First-principles data

Q: What does PBEsol+D3 give for ordered Mg0.25Hg0.75S (R3m, #160) (remark: doubtful: it includes the strain energy of another functional's geometry)?
A: The formation energy is -0.71 eV/atom.

Q: What does optB88-vdW give for Ti2CoPd (P4/mmm)?
A: The formation energy is -0.48 eV/atom.

Task: estimate the HSE result for Hf3Ga3Al2 (Pmmm, #47).
Answer: formation energy -0.46 eV/atom

Task: estimate the r²SCAN result for Cu2ZnGeSTe3 (Amm2, #38).
Answer: formation energy -0.26 eV/atom

Task: estimate the LDA result for BeCd3TeSe3 (R3m, #160).
Answer: formation energy -0.51 eV/atom

Task: estimate the r²SCAN result for CsMgIrCl6 (P312, #149).
Answer: formation energy -1.55 eV/atom

Q: What does PET-OMat-S (machine-learned potential) give for Co2PtNi2Al5 (Amm2, #38)?
A: The formation energy is -0.67 eV/atom.

Q: What does GGA-PBEsol give for Zn3Be2S4Se (I-4m2, #119)?
A: The formation energy is -0.85 eV/atom.

Q: What does MACE-MPA-0 (machine-learned potential) give for Ta3NbC5 (Cm, #8)?
A: The formation energy is -0.19 eV/atom.

Task: estimate the GGA-PBEsol result for ZnPb4S3Se2 (I4/mmm).
Answer: formation energy -0.48 eV/atom

Task: estimate the MACE-MPA-0 (machine-learned potential) result for ordered Sc2Si0.5Ge0.5Se (P2/m, #10).
Answer: formation energy -1.21 eV/atom

Q: What does r²SCAN give for Fe2InTaO6 (R3, #146)?
A: The formation energy is -1.99 eV/atom.

Task: estimate the SevenNet-l3i5 (machine-learned potential) result for La2PtBi2 (P63/mmc, #194).
Answer: formation energy -0.97 eV/atom

Task: estimate the GGA-PBEsol result for V3GaC (Cmcm, #63).
Answer: formation energy -0.46 eV/atom

Task: estimate the optB88-vdW result for Al3In2N2Sb3 (Cm, #8) (remark: doubtful: it includes the strain energy of another functional's geometry).
Answer: formation energy -0.28 eV/atom

Q: What does GGA-PBEsol give for TiFe4Ir (F-43m, #216)?
A: The formation energy is -0.24 eV/atom.

Q: What does GGA-PBEsol give for RuMoN2 (R-3m, #166)?
A: The formation energy is 0.15 eV/atom.

Task: estimate the MS-PBEl result for Nb2Co2SiGe (P-4m2).
Answer: formation energy -0.59 eV/atom

Task: estimate the mBEEF result for Ir5NiSe8 (F-43m, #216) (remark: doubtful: it includes the strain energy of another functional's geometry).
Answer: formation energy -0.10 eV/atom

Q: What does LDA give for Sn2CdO2I2 (C2/m, #12)?
A: The formation energy is -1.22 eV/atom.

Task: estimate the LDA result for SnPt2O6 (C2/m, #12) (remark: doubtful: it includes the strain energy of another functional's geometry).
Answer: formation energy -1.15 eV/atom

Task: estimate the r2SCAN+rVV10 result for GeScSbTe4 (Cm, #8).
Answer: formation energy -0.54 eV/atom

Task: estimate the GGA-PBEsol result for Ba2LuWO6 (P4/mmm).
Answer: formation energy -2.89 eV/atom

Q: What does WC give for Cs4RbAuO2Te (P4/mmm, #123) (remark: doubtful: it includes the strain energy of another functional's geometry)?
A: The formation energy is -1.04 eV/atom.

Task: estimate the GGA-PBEsol result for Ca4Hf3RuO12 (P4/mmm, #123).
Answer: formation energy -2.95 eV/atom

Task: estimate the SevenNet-l3i5 (machine-learned potential) result for ordered In0.2Al0.8P0.8As0.2 (Imm2, #44).
Answer: formation energy -0.53 eV/atom

Q: What does HSE give for PtLi7 (Fm-3m, #225) (remark: doubtful: it includes the strain energy of another functional's geometry)?
A: The formation energy is -0.19 eV/atom.

Q: What does PET-OMat-S (machine-learned potential) give for Sn4Co2PdNi (Amm2, #38)?
A: The formation energy is 0.01 eV/atom.

Task: estimate the GGA-PBEsol result for MnFePt2Ni4 (Pmm2, #25).
Answer: formation energy -0.15 eV/atom

Q: What does GGA-PBEsol give for Cs2AgGeBr5Cl (I4mm, #107)?
A: The formation energy is -1.21 eV/atom.

Task: estimate the LDA result for HfSi3Se8 (C2/m, #12) (remark: doubtful: it includes the strain energy of another functional's geometry).
Answer: formation energy -0.37 eV/atom

Q: What does GGA-PBEsol give for RbGeCl3 (rubidium germanium chloride) (Pmn21, #31)?
A: The formation energy is -1.32 eV/atom.